Simulation summary

r²SCAN+U run on Co₂B₂O₅ (space group P1̄), at 600 K finished: lattice thermal conductivity along the a axis within a single 100 nm grain = 2.8 W/(m K), b-axis κph within one 100 nm crystallite = 2.4 W/(m K), c-axis κph within one 100 nm crystallite = 2.4 W/(m K)
r2SCAN run on ordered Sn₀.₂₅Ge₀.₅Si₀.₂₅ (space group I4̄2d), at 600 K finished: lattice thermal conductivity along the a axis within a single 100 nm grain = 6.1 W/(m K), b-axis κph within one 100 nm crystallite = 6.1 W/(m K), c-axis κph within one 100 nm crystallite = 4.8 W/(m K)
r²SCAN+rVV10 run on NaRbS (space group P4/nmm), at 300 K finished: lattice thermal conductivity along the a axis within a single 100 nm grain = 1.7 W/(m K), b-axis κph within one 100 nm crystallite = 1.7 W/(m K), c-axis κph within one 100 nm crystallite = 1.1 W/(m K)
r2SCAN run on InP3O9 (space group Cc), at 600 K finished: lattice thermal conductivity along the a axis within a single 100 nm grain = 1.2 W/(m K), b-axis κph within one 100 nm crystallite = 1.1 W/(m K), c-axis κph within one 100 nm crystallite = 1.3 W/(m K)
r²SCAN+rVV10 run on Sn₂CdMgAs₄ (space group I4̄), at 300 K finished: lattice thermal conductivity along the a axis within a single 100 nm grain = 3.2 W/(m K), b-axis κph within one 100 nm crystallite = 3.2 W/(m K), c-axis κph within one 100 nm crystallite = 2.7 W/(m K)
r2SCAN run on MoO₃ (space group P6₃), at 600 K finished: lattice thermal conductivity along the a axis within a single 100 nm grain = 2.8 W/(m K), b-axis κph within one 100 nm crystallite = 2.8 W/(m K), c-axis κph within one 100 nm crystallite = 3.8 W/(m K)
r2SCAN run on Ag₂CaP₄O₁₂ (space group P4/nbm), at 300 K finished: lattice thermal conductivity along the a axis within a single 100 nm grain = 1.5 W/(m K), b-axis κph within one 100 nm crystallite = 1.5 W/(m K), c-axis κph within one 100 nm crystallite = 1.6 W/(m K)
r2SCAN run on ScY₃S₆ (space group R3̄), at 600 K finished: lattice thermal conductivity along the a axis within a single 100 nm grain = 1.9 W/(m K), b-axis κph within one 100 nm crystallite = 1.9 W/(m K), c-axis κph within one 100 nm crystallite = 1.6 W/(m K)